{"compound": "amorphous In-Zn oxide (In:Zn = 1:3)", "system": "In atom (with a share of the trapped electrons; neighbours O at 2.14, 2.19 and 2.20 Å; nearest metal Zn at 2.86 Å; 1.7 Å from the defect) at an O vacancy (charge 0; the missing O was bonded to 1 In and 3 Zn; nearest metals In at 1.7 Å, Zn at 1.8 Å, Zn at 1.9 Å, Zn at 2.3 Å and Zn at 3.4 Å)", "method": "r²SCAN ΔSCF", "remark": "not checked against measurements; a learned potential made the glass", "core-level In 3d binding-energy shift (relative to its element's mean in the defect-free film) [eV]": -0.37}
{"compound": "Ge(100)-(2×1)-H phase with all dimers doubly occupied as H–Ge–Ge–H", "system": "band of the scissor of CH2 bonded to C and N (mixed with the antisymmetric deformation of CH3 bonded to C; 3 modes per cell) at the reacting site after the step Ge-H* + Hf(NEtMe)4 → Ge-Hf(NEtMe)3* + HNEtMe, 1.3 nm² per periodic cell", "method": "r²SCAN+rVV10", "remark": "the product may have lower forms", "share of the named motion in the band [%]": 52}
{"compound": "sinoite (disilicon dinitride oxide)", "system": "vacancy–O defect pair (V_Si–O_N), charge +1, atom: Si with 2 O at 1.62 to 1.63 Å and 2 N at 1.71 to 1.73 Å, 1.6 Å from the defect", "method": "r²SCAN", "Bader charge of Si (ground state) [e]": 3.16, "change in the Bader charge of Si (from the perfect crystal) [e]": 0.03}
{"compound": "wurtzite GaN with 8.33% Y on the cation sublattice", "system": "(0001)-oriented film at +2% epitaxial strain, biaxial, one Ga44Y4N48 special quasirandom structure, uniform switching through the hexagonal layered (h-BN-type) phase", "method": "r²SCAN", "remark": "the same calculation in r2SCAN+rVV10 missed its lab check; real films switch at far lower fields", "intrinsic coercive field from the path's steepest slope (forward) [MV/cm]": 34.7, "intrinsic coercive field from the path's steepest slope (backward) [MV/cm]": 34.6}